DFT results

Task: estimate the BLYP result for Sn2Sr2AsP [Pm] (remark: doubtful: it includes the strain energy of another functional's geometry).
Answer: enthalpy of mixing ΔH_mix from the Cmcm end members SrSnAs and SrSnP 16.82 meV/atom